monoclinic ordered Ge0.25Si0.75O2 (space group C2/m), (010) in-plane biaxial strain of +2.25%, no out-of-plane cell relaxation / GW (G0W0@PBE) / computed lowest direct bandgap: 5.623 eV
MoAsF (space group R3m), +0.75% uniaxial strain along [1-100] / GW (G0W0@PBE) / computed lowest direct bandgap: 1.888 eV
zinc-blende indium monophosphide, (001) plane strained biaxially by -1% / GW (G0W0@PBE) / computed lowest direct bandgap: 0.916 eV [measured: InP (F-43m): band gap 1.3 eV (p-type)]
zinc-blende AlP (space group F-43m), +1.6% biaxial strain in the (110) plane / DFT-PBE / computed lowest direct bandgap: 2.752 eV [measured: unstrained AlP (zincblende, F-43m): smallest direct gap 3.62 eV (298 K)]
monoclinic Zn3CdS2SeTe (space group Cm), (001) plane strained biaxially by +0.5% / DFT (LDA) / computed lowest direct bandgap: 0.288 eV
orthorhombic ordered W0.25Mo0.75S2 (space group Imm2) / vdW-DF-C09 / computed lowest direct bandgap: 1.521 eV
RuFeTe4 (space group P2/m), +2% uniaxial strain along [010] / DFT (LDA) (remark: doubtful: the gap is so narrow that the bands may be crossed or inverted) / computed lowest direct bandgap: 0.797 eV
K4OI2 (space group I4/mmm), +2% biaxial strain in the (100) plane, other dimensions held / DFT-PBE / computed lowest direct bandgap: 1.194 eV
Sb2O2ClBr, atomically thin sheet, in-plane uniaxial ε = +1.2%, ⊥ shortest lattice translation / DFT (LDA) / computed lowest direct bandgap: 1.748 eV
tetragonal calcium titanium trioxide (space group P4mm) / optB86b-vdW / computed lowest direct bandgap: 2.928 eV [measured: CaTiO3 (orthorhombic perovskite, Pnma): smallest direct gap 3.5 eV (Gamma-Gamma, approximate)]
Ge3Sn3N8 (space group R-3m), +1% biaxial strain in the (11-20) plane / rSCAN / computed lowest direct bandgap: 0.819 eV
cubic BaSrHfPbO6 (space group F-43m) / PW91 / computed lowest direct bandgap: 2.008 eV
cubic barium metatitanate (space group Pm-3m) / GW (G0W0@LDA) / computed lowest direct bandgap: 3.276 eV [measured: band gap 3.41 eV (thermal gap from high-temperature equilibrium conductivity (above 600 C), conductivity minimum vs PO2)]
orthorhombic zirconium(IV) silicate (space group Cmmm) / HSEsol / computed lowest direct bandgap: 3.010 eV
Hf2ZrSnO8 (space group R3m) / DFT-PBE / computed lowest direct bandgap: 2.986 eV
tetragonal In2AlAs3 (space group I-4m2) / DFT-HSE06 / computed lowest direct bandgap: 0.884 eV